DFT results

Task: estimate the r2SCAN result for C14 Laves phase ScTc2 (space group P6_3/mmc).
Answer: volume 17 Å³/atom

Q: What does r2SCAN give for Bi2Hg3Se2Cl8 (space group C2/m)?
A: The volume is 28 Å³/atom.